## L12 TaRh3 [Pm-3m], Sr substituting for Ta, 1 in 8
r2SCAN results
DOS near EF (about ±0.4 eV): 0.636 states/eV per atom

## YbPdTl [P31m, no. 157], In(Tl) center, 1 of 9 replaced
r2SCAN-L results
DOS near EF (about ±0.4 eV): 0.436 states/eV per atom